r2SCAN+rVV10 run on fcc Cu (111) on top of α-Mg3Sb2 (10-11), coincidence cell 2 finished: shortest nearest-neighbor distance across the interface = 2.43 angstrom, interface dipole potential = 1.69 eV
r2SCAN+rVV10 run on α-Al (110) on top of trigonal CaCd2P2 (10-11), coincidence cell 3 finished: shortest nearest-neighbor distance across the interface = 2.47 angstrom, interface dipole potential = 0.950 eV
r2SCAN+rVV10 run on cubic Ge (110) on top of cubic InP (100), coincidence cell 2 finished: shortest nearest-neighbor distance across the interface = 2.43 angstrom
r2SCAN+rVV10 run on orthorhombic PtGe (011) on top of orthorhombic BeSiN2 (100) finished: shortest nearest-neighbor distance across the interface = 1.90 angstrom, interface dipole potential = 0.0551 eV
r2SCAN+rVV10 run on trigonal Co2AlSi2 (0001) on top of cubic C (111) finished: shortest nearest-neighbor distance across the interface = 1.93 angstrom
r2SCAN+rVV10 run on α-Al (111) on top of orthorhombic GeF2 (101) finished: shortest nearest-neighbor distance across the interface = 1.78 angstrom, interface dipole potential = -0.601 eV
r2SCAN+rVV10 run on bcc Li (110) on top of rhombohedral Ti8C5 (01-12) finished: shortest nearest-neighbor distance across the interface = 2.04 angstrom
r2SCAN+rVV10 run on cubic Cs2TeBr6 (111) on top of cubic Si (111) finished: shortest nearest-neighbor distance across the interface = 2.30 angstrom